{"formula": "InAsS4", "sg": "I-4", "xc": "HSE", "calculated lowest direct bandgap [eV]": 3.31}
{"formula": "BeAu2HfTe4", "sg": "P-42m", "xc": "HSE", "calculated lowest direct bandgap [eV]": 2.04, "calculated energy gap including spin-orbit interaction [eV]": 1.64, "mass density [g/cm3]": 7.70, "energy relative to competing phases [meV per atom]": 23}
{"formula": "Nb15TcC16", "sg": "I4mm", "xc": "r²SCAN", "mean atomic volume [Å³ per atom]": 11}
{"formula": "Zr5Ir3C", "sg": "P63/mcm", "case": "(11-21) surface", "xc": "r²SCAN", "surface energy [J/m^2]": 1.9}
{"formula": "Ag15Pd2Ir15S32", "sg": "Pm", "xc": "r²SCAN with spin-orbit coupling", "r2SCAN spin splitting at the valence band maximum [meV]": 11, "spin splitting at the bottom of the conduction band with the r2SCAN meta-GGA [meV]": 1, "r²SCAN linear spin-splitting constant α_CBM [eV Å]": 0.02, "Rashba contribution to the spin texture at the conduction band edge (r2SCAN) [%]": 0.00, "valley splitting energy at the top of the valence band with the r2SCAN meta-GGA [meV]": 0.000}
{"formula": "Pt4InSn3", "sg": "P63/mmc", "xc": "r²SCAN", "modulus of rigidity (G) [GPa]": 44, "elastic modulus [GPa]": 121}
{"formula": "LaAuAl3", "sg": "I4mm", "xc": "r²SCAN", "total magnetic moment per atom [Bohr magnetons per atom]": 0.0}
{"formula": "KBeAlTe3", "sg": "C2/c", "case": "(001) face", "xc": "r²SCAN+rVV10", "ionisation energy [eV]": 4.9}
{"formula": "Ca3Y2Si3O12", "sg": "Ia-3d", "xc": "r²SCAN", "mass density [g/cm3]": 3.86, "energy relative to competing phases [meV per atom]": 19, "cohesive energy [eV per atom]": 6.56}
{"formula": "Sc2S3", "sg": "Fddd", "xc": "r²SCAN+rVV10", "modulus of rigidity (G) [GPa]": 43, "elastic modulus [GPa]": 106}
{"formula": "Al39HfN40", "sg": "Cm", "case": "neutral N vacancy", "xc": "r²SCAN", "vacancy-induced change in total magnetic moment [μB]": 1}
{"formula": "Hf3N", "sg": "R-3m", "case": "(10-14) face", "xc": "r²SCAN", "vacuum work function [eV]": 4.2}
{"formula": "CaEu4C3P2", "sg": "Pnma", "case": "(010) face", "xc": "r²SCAN", "NH3 adsorption energy ΔE_ads in the molecular state from r2SCAN [eV]": -1.14}
{"formula": "EuCOB (Ca4EuO(BO3)3)", "sg": "Cm", "case": "(001) face", "xc": "r²SCAN", "surface energy [J/m^2]": 1.0}
{"formula": "La2AlN3", "sg": "C2/c", "xc": "HSE", "calculated electronic band gap [eV]": 2.6}
{"formula": "Gd5Pb3", "sg": "P63/mcm", "xc": "r²SCAN", "max. atomic moment [μB]": 7.41, "magnetization [T]": 1.81, "Fermi-level spin polarization magnitude [%]": 80, "ferromagnetic stabilization energy relative to the lowest competing magnetic order [meV per magnetic atom]": 33}
{"formula": "LaScGe", "sg": "P-62m", "xc": "r²SCAN", "modulus of rigidity (G) [GPa]": 40, "elastic modulus [GPa]": 100}
{"formula": "KSrIr3Si3", "sg": "P4/nmm", "case": "(001) surface", "xc": "r²SCAN+rVV10", "surface energy [J/m^2]": 0.1}
{"formula": "AgAlSi3O8", "sg": "P-1", "xc": "HSE", "ΔEf [eV per atom]": -2.7}
{"formula": "Li2Cu2Al", "sg": "R-3m", "case": "(0001) face", "xc": "r²SCAN", "vacuum work function [eV]": 2.6}
{"formula": "2H-WS2", "sg": "P63/mmc", "xc": "r²SCAN+rVV10", "mass density [g/cm3]": 7.58, "energy relative to competing phases [meV per atom]": -916, "cohesive energy [eV per atom]": 5.77, "expt.": "density 7.6 g/cm³ (hexagonal, 298 K), cohesive energy 5.78 eV per atom"}
{"formula": "Mg24Pt15Zn10", "sg": "R3m", "xc": "r²SCAN", "mass density [g/cm3]": 8.25, "energy relative to competing phases [meV per atom]": 45, "cohesive energy [eV per atom]": 3.52, "density of states at the Fermi level [per eV per atom]": 0.32}
{"formula": "LaTa3W3MoS14", "sg": "P63/m", "xc": "HSE", "calculated electronic band gap [eV]": 1.5}
{"formula": "magnesium aluminum oxide (MgAl2O4)", "sg": "P3m1", "xc": "HSE", "calculated electronic band gap [eV]": 6.0}
{"formula": "Fe2O(NO3)4", "sg": "C2/c", "case": "(11-1) surface", "xc": "r²SCAN+U+rVV10", "ionisation energy [eV]": 8.1}
{"formula": "NaSbSe2", "sg": "Fd-3m", "case": "(100) surface", "xc": "r²SCAN+rVV10", "surface energy [J/m^2]": 0.3}
{"formula": "Re3B4", "sg": "P-3m1", "xc": "r²SCAN", "incompressibility [GPa]": 360}
{"formula": "Dy2NiSn6", "sg": "Cmmm", "case": "(151) face, spin-unpolarized", "xc": "r²SCAN", "surface energy [J/m^2]": 0.9}
{"formula": "Cd3Te2Cl2", "sg": "Amm2", "xc": "r²SCAN+rVV10", "mass density [g/cm3]": 4.85, "energy relative to competing phases [meV per atom]": 86, "cohesive energy [eV per atom]": 2.46}
{"formula": "NiRhPt2", "sg": "P4/mmm", "case": "(103) face", "xc": "r²SCAN", "surface energy [J/m^2]": 2.0}
{"formula": "YV3O9", "sg": "C2/c", "xc": "r²SCAN", "ΔEf [eV per atom]": -2.8}
{"formula": "Rh2InPb3", "sg": "Fmm2", "case": "(001) face, sites: 2", "xc": "the study of adsorption in the RPA (on RPBE's orbitals and structures)", "RPA energy of atop CO relative to its most stable non-atop site [eV]": -0.07}